We ran r²SCAN on Lu₂HfRe₅Al (P3̄m1) and found that its net magnetic moment μ is 0.0 μB/atom.

We ran r²SCAN on Pt₄AlSi (P4/nmm) and found that its ρ_calc is 14.77 g/cc, its signed distance to the hull of all other phases (positive above) is 13 meV/atom, its atomization energy per atom is 6.01 eV per atom and its D(E_F) is 0.17 per eV per atom.

When Fe3O5 (C2/m) is calculated with r²SCAN, the ρ_calc is 4.57 g/cc, the signed distance to the hull of all other phases (positive above) is 141 meV/atom and the atomization energy per atom is 4.97 eV per atom.

When DyB2O4Cl (P-1) is calculated with r²SCAN+rVV10, the G-modulus is 43 GPa and the Young's modulus (Y) is 108 GPa.

When Mn5ZrSi8O24 (P2) is calculated with r²SCAN+U+rVV10, the ρ_calc is 3.74 g/cc and the signed distance to the hull of all other phases (positive above) is 52 meV/atom.

We ran GGA-PBE on CaBeGe (P4/nmm) (no spin) and found that its ρ_calc is 3.59 g/cc, its atomization energy per atom is 3.50 eV per atom and its D(E_F) is 0.16 per eV per atom.

We ran r²SCAN on ZrReMn (Imma) and found that its calculated bandgap is 0.0 eV.

We ran r²SCAN on LaMoO₄Br (Pc) and found that its net magnetic moment μ is 0.0 μB/atom.

We ran r²SCAN+D4 on Si(CN)F₃ (R3m) and found that its E_f is -2.0 eV per atom.

We ran r²SCAN on Eu₄PdPt₃ (Pmm2) and found that its ρ_calc is 11.07 g/cc, its signed distance to the hull of all other phases (positive above) is -5 meV/atom, its atomization energy per atom is 4.70 eV per atom and its D(E_F) is 1.21 per eV per atom.

When LaMg₂Ag (R3̄m) is calculated with r²SCAN, the ρ_calc is 4.96 g/cc, the signed distance to the hull of all other phases (positive above) is 48 meV/atom, the atomization energy per atom is 2.75 eV per atom and the D(E_F) is 0.80 per eV per atom.

We ran r²SCAN+U+rVV10 on Co₂(TeO₃)Cl₂ (P2₁/m) and found that its E_f is -1.2 eV per atom.

When CoMnN₂ (P4̄m2) is calculated with r²SCAN, the ρ_calc is 5.75 g/cc, the atomization energy per atom is 4.62 eV per atom and the D(E_F) is 0.206 per eV per atom.

When RbAuSi4As4 (P2/m) is calculated with r²SCAN+rVV10, the net magnetic moment μ is 0.0 μB/atom.

When BaPb6Ti7O21 (P4mm) is calculated with r²SCAN+rVV10, the G-modulus is 58 GPa and the Young's modulus (Y) is 146 GPa.

We ran r²SCAN on silver difluoride (I4/mcm) and found that its ε_elec from r2SCAN is 12.73.

We ran r²SCAN on Hf₂NiP₂ (P6₃/mmc) and found that its ρ_calc is 10.21 g/cc, its atomization energy per atom is 6.12 eV per atom and its D(E_F) is 0.14 per eV per atom.

When thallium(III) oxychloride (Pmmn) is calculated with a fit to the RPA's screening (on r²SCAN's bands), the inverse screening length is 1.25 Å⁻¹.

We ran r²SCAN on strontium yttrate (Pnma) and found that its E_f is -3.6 eV per atom.

We ran r²SCAN+rVV10 on Pa₂CoSb₄ (P4̄m2) and found that its E_f is -0.6 eV per atom.

We ran r²SCAN on KCuSe₂ (Pmmm) and found that its volume is 27 Å³ per atom.

We ran r²SCAN on Ta₂Fe₃Al (P6₃/mmc) and found that its ρ_calc is 11.27 g/cc, its signed distance to the hull of all other phases (positive above) is -17 meV/atom, its atomization energy per atom is 5.82 eV per atom and its D(E_F) is 0.53 per eV per atom.

When FeOCl·2H₂O (P2₁) is calculated with GGA-PBE, the ρ_calc is 1.64 g/cc, the signed distance to the hull of all other phases (positive above) is 6 meV/atom and the atomization energy per atom is 3.80 eV per atom.

When Ta₆Zn₁₇ (P3̄m1) is calculated with r²SCAN, the volume is 15 Å³ per atom.